Computed values

Within HSE06 hybrid DFT, pašavaite (Pd₃Pb₂Te₂) is found to have a density of states within about 0.4 eV of the Fermi level of 0.246 states/eV per atom.
Within HSEsol, Co substituting for Zr (3-fold site) in hexagonal ZrO (P-62m) (1 in 18) is found to have a density of states within about 0.4 eV of the Fermi level of 0.167 states/eV per atom.
Within r²SCAN+D3(BJ), neutral antisite Bi on the Ti sublattice (BiTi) (14-fold site) in Ti-Bi compound Ti₃Bi (C2) (supercell size: 32 atoms) is found to have a density of states within about 0.4 eV of the Fermi level of 0.923 states/eV per atom.
A neutral missing Ag atom (VAg) in Ca-Pd-Ag compound Ca₃Pd₂Ag (P4/mmm) (supercell size: 24 atoms) was studied in mBEEF, where its density of states within about 0.4 eV of the Fermi level equals 0.385 states/eV per atom.
A neutral missing Rh atom (VRh) in Rh-Au-Bi compound RhAu₂Bi₄ (C2/m) (supercell size: 28 atoms) was studied in DFT-LDA, where its density of states within about 0.4 eV of the Fermi level equals 0.479 states/eV per atom.
Within HSE06 hybrid DFT, the Sr-Ca-Ir compound Sr₂CaIr (Pnma) is found to have a density of states within about 0.4 eV of the Fermi level of 0.442 states/eV per atom.
Within r²SCAN+SOC, hafnium silicide (Hf₃Si) (Pm3̄n) is found to have a density of states within about 0.4 eV of the Fermi level of 1.019 states/eV per atom.
A neutral missing Pt atom (VPt) (next to 4 Ag and 8 Pt) in Zr-Pt-Ag compound ZrPt₆Ag (P4/mmm) (supercell size: 32 atoms) was studied in MS2, where its density of states within about 0.4 eV of the Fermi level equals 0.773 states/eV per atom.
the La-Pd-Ga compound LaPd₄Ga (Cmmm) was studied in r²SCAN+D3(BJ)-ATM, where its density of states within about 0.4 eV of the Fermi level equals 0.334 states/eV per atom.
Within HSE06 hybrid DFT, a neutral missing S atom (VS) (site 6 of 6) in Mo₃SnS₆Se₂ (P3m1) (supercell size: 36 atoms) is found to have a density of states within about 0.4 eV of the Fermi level of 0.065 states/eV per atom.
Be incorporated on the Fe sublattice (BeFe) in iron boride (FeB) (Cmcm) (1 out of 12) was studied in HSE06 hybrid DFT, where its density of states within about 0.4 eV of the Fermi level equals 0.269 states/eV per atom, its spin polarisation near the Fermi level equals -18.88 %, its net spin moment of the cell equals 25.08 μB and its largest spin moment on one atom equals 2.596 μB.
Sb substituting for Si in ZrNi2Si2 (I4/mmm) (1 in 10) was studied in r²SCAN+SOC, where its density of states within about 0.4 eV of the Fermi level equals 0.544 states/eV per atom.
the Mg-Pt-Ag compound Mg₄Pt₂Ag (R3̄m) was studied in r2SCAN meta-GGA, where its density of states within about 0.4 eV of the Fermi level equals 0.327 states/eV per atom.
zirconium aluminum nitride (Zr₄AlN₂) (Cmcm) was studied in DFT (PBEsol) (remark: doubtful: it relaxed to a cell whose proportions differ from the given one's by over 8%), where its density of states within about 0.4 eV of the Fermi level equals 0.412 states/eV per atom.
Within r2SCAN meta-GGA, the Ta-Ru-Co-Ni compound Ta₂RuCo₂Ni₃ (Amm2) is found to have a density of states within about 0.4 eV of the Fermi level of 0.434 states/eV per atom, a spin polarisation near the Fermi level of -54.43 %, a shear modulus (Hill average) of 122.5 GPa, a Young's modulus (Hill average) of 314.3 GPa, a largest spin moment on one atom of 1.234 μB and an energy of mixing from Ta2RuCo5 and Ta2RuNi5 in the Cmmm structure of -28.26 meV/atom.
Gd substituting for La (14-fold site) in La3Ir2 (R-3) (1 in 18) was studied in HISS, where its density of states within about 0.4 eV of the Fermi level equals 0.584 states/eV per atom, its spin polarisation near the Fermi level equals -3.90 %, its net spin moment of the cell equals 6.056 μB and its largest spin moment on one atom equals 7.144 μB.
Within HSE06 hybrid DFT, neutral interstitial H (Hᵢ) in uranium vanadium oxide (UV₂O₆) (P3̄1m) (supercell size: 27 atoms) (remark: doubtful) is found to have a density of states within about 0.4 eV of the Fermi level of 0.023 states/eV per atom and a spin polarisation near the Fermi level of 100 %.
Li incorporated on the Pd sublattice (LiPd) in Mg-Pt-Pd compound MgPtPd₂ (P4/mmm) (1 out of 16) was studied in DFT (PBEsol), where its density of states within about 0.4 eV of the Fermi level equals 0.758 states/eV per atom.
Within DFT (PBEsol), a neutral missing C atom (Va_C) (next to 3 Ta and 3 Ti) in vanadium titanium tantalum carbide (VTiTaC₃) (P3m1) (supercell size: 24 atoms) is found to have a density of states within about 0.4 eV of the Fermi level of 0.399 states/eV per atom.
the Mg-Ir-Au compound Mg₃IrAu₂ (P4/mmm) was studied in BEEF-vdW, where its density of states within about 0.4 eV of the Fermi level equals 0.309 states/eV per atom.
Neutral antisite C on the Ni sublattice (CNi) in calcium nickel silver carbide (Ca₂NiAgC) (P4/mmm) (supercell size: 30 atoms) was studied in DFT (PBEsol), where its density of states within about 0.4 eV of the Fermi level equals 0.432 states/eV per atom.
Within HISS, Cd incorporated on the Ga sublattice (CdGa) in Zn-Ga compound Zn₂Ga (I4/mmm) (1 out of 9) is found to have a density of states within about 0.4 eV of the Fermi level of 0.195 states/eV per atom.
Ge incorporated on the Ti sublattice (GeTi) (6-fold site) in ε-TiO (1 out of 18) was studied in HSE03, where its density of states within about 0.4 eV of the Fermi level equals 0.123 states/eV per atom.
Within OFR2, a neutral missing Zr atom (VZr) (3-fold site) in Zr₄Sb₂AsP (P3̄m1) (supercell size: 32 atoms) is found to have a density of states within about 0.4 eV of the Fermi level of 0.457 states/eV per atom.
Within rVV10, S substituting for As (next to 3 Sb) in BiSbAs2 (R3m) (1 in 14) is found to have a density of states within about 0.4 eV of the Fermi level of 0.280 states/eV per atom.
the Ca-Cu-Al compound CaCu₂Al (R3̄m) was studied in HSE06 hybrid DFT, where its density of states within about 0.4 eV of the Fermi level equals 0.350 states/eV per atom.
Within HSE06 hybrid DFT, a neutral Nb-on-Mo antisite in TaNbWMo (Cmm2) (36-atom cell) (remark: doubtful) is found to have a density of states within about 0.4 eV of the Fermi level of 0.613 states/eV per atom.
Within TM, As incorporated on the N sublattice (AsN) in Ti₄BN₂ (Cmcm) (1 out of 12) is found to have a density of states within about 0.4 eV of the Fermi level of 0.489 states/eV per atom.
Within HSE06 hybrid DFT, Ta incorporated on the Mo sublattice (TaMo) in gamma-MoC (P6̄m2) (1 out of 18) is found to have a density of states within about 0.4 eV of the Fermi level of 0.185 states/eV per atom.
Ni₃GeSe₄ (Amm2) was studied in DFT-LDA, where its density of states within about 0.4 eV of the Fermi level equals 0.813 states/eV per atom.
Within r²SCAN+SOC, neutral antisite Ga on the Nb sublattice (GaNb) in Nb-Zn-Ga compound NbZn₂Ga (P4/mmm) (supercell size: 32 atoms) is found to have a density of states within about 0.4 eV of the Fermi level of 0.229 states/eV per atom.
Within DFT (PBEsol), In incorporated on the Si sublattice (InSi) in A15 Mo₃Si (dopant: In, 25%) is found to have a density of states within about 0.4 eV of the Fermi level of 0.486 states/eV per atom.